crystal & space group & case & functional & N(E) within ~0.2 eV of EF [states/eV per atom] \\
\hline
ScAl2 & P63/mmc & (10-10) surface, 13.8 Å film & HSE06 & 0.527 \\